Computed values

Ta$_{3}$NbO$_{10}$ (tantalum niobium oxide) (space group Pm, #6), pressurized to 5 GPa by DFT-PBE → directionally averaged hole effective mass (harmonic mean) 1.954 m₀
Sr$_{2}$PbZrO$_{6}$ (strontium lead zirconium oxide) (space group Fm$\bar{3}$m, #225) by DFT-PBE → directionally averaged hole effective mass (harmonic mean) 1.312 m₀
Al4PSb2As (space group Pm) by DFT-PBEsol → directionally averaged hole effective mass (harmonic mean) 0.320 m₀, G$_{Hill}$ 34.57 GPa, Young's modulus (Voigt–Reuss–Hill average) 87.95 GPa, Poisson's ratio (Hill) 0.272, Vickers hardness (empirical model) 5.220 GPa
Cs$_{2}$InBiBrCl$_{5}$ (space group I4mm, #107), -2.25% axial strain along [001] at fixed cross-section by DFT-PBE → directionally averaged hole effective mass (harmonic mean) 0.152 m₀, strain energy 2.105 meV/atom, uniaxial stress (tension positive) -0.722 GPa
CrO3 (space group Ama2), +3% uniaxial strain along [100] by PBE+D3(BJ) (remark: doubtful) → directionally averaged hole effective mass (harmonic mean) 2.430 m₀
AgHgAsS3 (space group Cc), -1.5% biaxial strain in the (001) plane by LAK → directionally averaged hole effective mass (harmonic mean) 1.038 m₀
ScAlO$_{3}$ (scandium aluminum oxide) (space group R3c, #161) by DFT-PBEsol → directionally averaged hole effective mass (harmonic mean) 1.061 m₀
LiSbO$_{2}$ (space group C2/c, #15) by DFT-PBEsol → directionally averaged hole effective mass (harmonic mean) 0.937 m₀
K$_{3}$Ta$_{2}$NbO$_{9}$ (potassium tantalum niobium oxide) (space group P4/mmm, #123) by DFT (r2SCAN) (remark: doubtful) → directionally averaged hole effective mass (harmonic mean) 1.475 m₀
Cs$_{2}$AgGaCl$_{6}$ (cesium silver gallium chloride) (space group P$\bar{3}$m1, #164), uniaxial strain ∥ [0001]: +1.6% by SCAN (remark: doubtful) → directionally averaged hole effective mass (harmonic mean) 4.886 m₀
SnSi5C6 (space group P3m1) by PBE+D3 → directionally averaged hole effective mass (harmonic mean) 0.617 m₀
ZrP$_{2}$S$_{6}$ (space group Fdd2, #43), +2.4% biaxial (100) strain at constant perpendicular cell length by DFT-PBE → directionally averaged hole effective mass (harmonic mean) 1.519 m₀
LaScO$_{3}$ (lanthanum scandium oxide) (space group R3c, #161), fixed YScO$_{3}$ cell by DFT-PBEsol (remark: doubtful) → directionally averaged hole effective mass (harmonic mean) 1.633 m₀
Y$_{2}$InN$_{3}$ (yttrium indium nitride) (space group I4/mmm, #139) by DFT (LDA) → directionally averaged hole effective mass (harmonic mean) 0.373 m₀
LiBiHfZrO$_{6}$ (space group I$\bar{4}$, #82) by DFT-PBE (remark: doubtful) → directionally averaged hole effective mass (harmonic mean) 1.462 m₀
Mo$_{2}$S$_{3}$Se, two-dimensional crystal, biaxial strain ε$_{∥}$ = +2% by GFN1-xTB (tight binding) → directionally averaged hole effective mass (harmonic mean) 1.148 m₀, strain energy 7.950 meV/atom, mean in-plane stress (σ$_{xx}$ + σ$_{yy}$)/2 (negative in compression) 1.955 N/m
Zn$_{3}$SSe$_{2}$ (space group Cmc2$_{1}$, #36), ε$_{biax}$ = -4.5% in the (100) plane by GLLB-SC → directionally averaged hole effective mass (harmonic mean) 0.379 m₀
SnGeSSe (space group Pm, #6) by rVV10 → directionally averaged hole effective mass (harmonic mean) 0.318 m₀
SnGeSi$_{4}$ (space group P3m1, #156) by DFT-PBE (remark: doubtful: the gap is so narrow that the bands may be inverted) → directionally averaged hole effective mass (harmonic mean) 0.149 m₀
Cs$_{2}$SnGeBr$_{6}$ (space group P4/m, #83), ε$_{biax}$ = +0.8% in the (100) plane by DFT-PBE (remark: doubtful: the gap is so narrow that the bands may be inverted) → directionally averaged hole effective mass (harmonic mean) 0.042 m₀
Sn$_{3}$GeO$_{8}$ (space group Immm, #71), +1.5% biaxial (100) strain at constant perpendicular cell length by TPSS → directionally averaged hole effective mass (harmonic mean) 1.426 m₀
Cd$_{5}$ZnS$_{5}$Se (space group P2, #3), uniaxial strain ∥ [001]: -1.5% by DFT (r2SCAN) → directionally averaged hole effective mass (harmonic mean) 0.344 m₀, strain energy 0.753 meV/atom, uniaxial stress (tension positive) -0.498 GPa
CdMgZn$_{2}$Se$_{4}$ (cadmium magnesium zinc selenide) (space group P$\bar{4}$2m, #111) by DFT-PBE → directionally averaged hole effective mass (harmonic mean) 0.277 m₀
SnGeSi2O8 (space group C2), -1.6% uniaxial strain along [100] by DFT-PBEsol → directionally averaged hole effective mass (harmonic mean) 3.403 m₀, strain energy 0.564 meV/atom, uniaxial stress (tension positive) -0.414 GPa
MnO$_{2}$ (manganese oxide) (space group P4$_{2}$nm, #102) by DFT-PBE (remark: doubtful) → directionally averaged hole effective mass (harmonic mean) 2.110 m₀
matlockite (PbFCl) (space group P4/nmm, #129), ε$_{biax}$ = +1.5% in the (001) plane by RPBE → directionally averaged hole effective mass (harmonic mean) 1.581 m₀
MgZn$_{4}$O$_{5}$ (magnesium zinc oxide) (space group I$\bar{4}$, #82), ε$_{biax}$ = -1% in the (001) plane by DFT-PBEsol → directionally averaged hole effective mass (harmonic mean) 0.565 m₀, strain energy 0.809 meV/atom, average in-plane stress (tensile positive) -1.019 GPa
YInS$_{2}$Cl$_{2}$, two-dimensional crystal by DFT-PBE (remark: doubtful) → directionally averaged hole effective mass (harmonic mean) 1.315 m₀
In$_{3}$AlO$_{6}$ (indium aluminum oxide) (space group Cm, #8) by DFT-PBEsol (remark: doubtful) → directionally averaged hole effective mass (harmonic mean) 3.082 m₀
GaB5N6 (space group P-62m) by DFT (LDA) → directionally averaged hole effective mass (harmonic mean) 0.885 m₀
SrAl2ZrO6 (space group I-42m) by DFT (r2SCAN) → directionally averaged hole effective mass (harmonic mean) 1.009 m₀
chalcopyrite MgSiP$_{2}$ (space group I$\bar{4}$2d, #122), uniaxial strain ∥ [001]: -0.8% by DFT-PBEsol → directionally averaged hole effective mass (harmonic mean) 0.338 m₀, strain energy 0.128 meV/atom, uniaxial stress (tension positive) -0.235 GPa